Compound  System  Method  Remark  Result
hydroxylated (1̄11) surface of monoclinic HfO₂ with 2.3 terminal OH/nm² and 2.3 bridging OH/nm²  band of the bend of OH bonded to two Hf (the 3rd highest in wavenumber of 3 such; one mode per cell) at the reacting site after the step O-H* + HfCl4 → O-HfCl3* + HCl, simulation cell of 1.3 nm²  DFT (PBEsol)  such values missed their lab check in r2SCAN+rVV10; the product may have lower forms  harmonic normal-mode frequency 733 1/cm
Si(100)-(2×1):H with one H bonded to each Si of every dimer  band of the C-H stretch of CH bonded to two C and Ru (4 modes per cell) at the reacting site after the step Si-H* + Ru(EtCp)(dmpd) → Si-Ru(EtCp)* + Hdmpd (dmpd = 2,4-dimethylpentadienyl), simulation cell of 1.2 nm²  r2SCAN+rVV10  the product may have lower forms  mean harmonic wavenumber weighted by IR intensity 3214 1/cm; anharmonicity-corrected wavenumber (Morse model) 3088 1/cm; harmonic band position after H → D exchange 2380 1/cm
SiO₂(101) (α-cristobalite, 4.9 single silanols/nm²)  band of the bend of OH bonded to Si (mixed with the Si-O stretch of OH bonded to Si; motion of the slab's own bonds; the higher in wavenumber of 2 such; 2 modes per cell) at the reacting site before the step O-SiMe3* + MoO2Cl2 → O-MoO2Cl* + SiMe3Cl (earlier: SiMe3(NMe2) binds at O-H and loses NMe2 as HNMe2), simulation cell of 1.6 nm²  DFT (PBEsol)  such values missed their lab check in r2SCAN+rVV10  mean harmonic wavenumber weighted by IR intensity 978 1/cm
bare Ru(0001)  band of the antisymmetric N-C stretch of CH3 bonded to N (mixed with the rock of CH3 bonded to N; the higher in wavenumber of 2 such; 4 modes per cell) at the reacting site after the step Ta(NMe2)5 → Ta(NMe2)4* + NMe2*, 1.0 nm² cell  DFT (PBEsol)  such values missed their lab check in r2SCAN+rVV10; another conformer than in r2SCAN+rVV10; the product may have lower forms  mean harmonic wavenumber weighted by IR intensity 1153 1/cm
corundum (aluminum(III) oxide)  (Ca_Al + Si_Al) complex, charge -2, C1 symmetry, local vibrational mode: the only one, mainly a stretch of O-Si  RPBE at r2SCAN's lattice  its lab check passed, but had no case like this  mode frequency (harmonic) 924 1/cm
a-InGaZnO₄ surface at a coverage of 6.9 OH/nm²  band of the rock of SiH2 bonded to two O (mixed with the skeletal bend at SiH2 bonded to two O; one mode per cell) at the reacting site after the step O-SiH2(NEt2)* + H2O → O-SiH2(OH)* + HNEt2 (earlier: SiH2(NEt2)2 binds at O-H and loses NEt2 as HNEt2), simulation cell of 1.2 nm²  DFT (PBEsol)  such values missed their lab check in r2SCAN+rVV10; one small patch, and a learned potential made the glass; the product may have lower forms  harmonic normal-mode frequency 704 1/cm
bare Mo(110)  band of the rock of CH3 bonded to N (the 2nd highest in wavenumber of 4 such; one mode per cell) at the reacting site before the step NMe2* → MeN=CH2* + H* (earlier: NMe2 is adsorbed alone), 1.1 nm² cell  DFT (PBEsol)  such values missed their lab check in r2SCAN+rVV10  harmonic normal-mode frequency 1071 1/cm
β-trisilicon tetranitride  (Mg_Si + Ti_Si) complex, charge -1, C1 symmetry, local vibrational mode: the 3rd highest of 4, mostly of atoms other than the defect's Mg, in a phonon gap  RPBE at r2SCAN's lattice  its lab check passed, but had no case like this  mode frequency (harmonic) 783 1/cm